r2SCAN+U predicts that Ca2CuF6 (P42/mnm) has a formation energy per atom of -3.38 eV/atom. r2SCAN+U predicts that CeCl5Pm (P21/m) has a formation energy per atom of -2.58 eV/atom. r2SCAN meta-GGA predicts that HfPt2Ru (P4/mmm) has a formation energy per atom of -0.88 eV/atom. r2SCAN+rVV10 predicts that Br8Pb2PuTl (P2/m) has a formation energy per atom of -1.27 eV/atom. r2SCAN meta-GGA gives AsHfMn (P21/m) a formation energy per atom of -0.76 eV/atom. r2SCAN meta-GGA predicts that C4MgSc8 (C2/m) has a formation energy per atom of -0.51 eV/atom. r2SCAN+rVV10 gives H4NO4Tc (I41/a) a formation energy per atom of -1.06 eV/atom. r2SCAN+U predicts that MoO4Zr (C2/m) has a formation energy per atom of -2.88 eV/atom. r2SCAN meta-GGA predicts that BiCaO3 (C2/m) has a formation energy per atom of -1.96 eV/atom. r2SCAN+rVV10 gives Br6InLi2Na (R3) a formation energy per atom of -1.44 eV/atom. r2SCAN meta-GGA predicts that Ag2NiY8 (C2/m) has a formation energy per atom of -0.14 eV/atom. r2SCAN meta-GGA predicts that AgAu3Zn8 (Fmmm) has a formation energy per atom of -0.12 eV/atom. r2SCAN meta-GGA gives Ba20O48RhRu11 (Pm) a formation energy per atom of -2.22 eV/atom. r2SCAN meta-GGA predicts that FeCo2GaN (P4/mmm) has a formation energy per atom of -0.08 eV/atom. r2SCAN+U gives CsI6Np (R-3m) a formation energy per atom of -1.09 eV/atom. r2SCAN+U+rVV10 predicts that Na6Mn3Cl14 (P3) has a formation energy per atom of -1.70 eV/atom. r2SCAN meta-GGA predicts that Ga2NSr6 (Fm-3m) has a formation energy per atom of -0.40 eV/atom. r2SCAN meta-GGA predicts that BaGaNaS3 (Pnma) has a formation energy per atom of -1.60 eV/atom. r2SCAN meta-GGA predicts that LiCmF4 (I41/a) has a formation energy per atom of -3.89 eV/atom. r2SCAN+U+rVV10 gives Rb3WCl7 (P4/mbm) a formation energy per atom of -1.74 eV/atom. r2SCAN meta-GGA predicts that Ac2HLiS3 (Immm) has a formation energy per atom of -1.98 eV/atom. r2SCAN meta-GGA gives RbLi4Zn3F12 (Im-3) a formation energy per atom of -2.69 eV/atom. r2SCAN+rVV10 predicts that As2Ba3P (P-62m) has a formation energy per atom of -1.29 eV/atom. r2SCAN meta-GGA predicts that Y3Au2In2 (Cmmm) has a formation energy per atom of -0.78 eV/atom. r2SCAN meta-GGA gives Co3Pt (Cmmm) a formation energy per atom of -0.02 eV/atom. r2SCAN+U predicts that K2ScNp3O12 (C2/m) has a formation energy per atom of -2.82 eV/atom. r2SCAN meta-GGA gives MgPdPtSn (F-43m) a formation energy per atom of -0.68 eV/atom. r2SCAN meta-GGA gives Pd2PtY5 (I4/mcm) a formation energy per atom of -0.79 eV/atom. r2SCAN+U predicts that Li8Mn4O11 (P1) has a formation energy per atom of -2.16 eV/atom. r2SCAN meta-GGA predicts that Ni2Sn7Y3 (Cmmm) has a formation energy per atom of -0.51 eV/atom. r2SCAN+rVV10 predicts that CsRb2PaCl8 (P2/m) has a formation energy per atom of -2.21 eV/atom. r2SCAN+U gives CoNaNi2O6 (C2/m) a formation energy per atom of -1.13 eV/atom.